* TaNi5Te2(001) slab (I4/mmm), without spin polarization: r2SCAN specific surface energy 0.09 J m-2
* KTi9NbGa26O5(001) slab (I4mm): r2SCAN specific surface energy 0.72 J m-2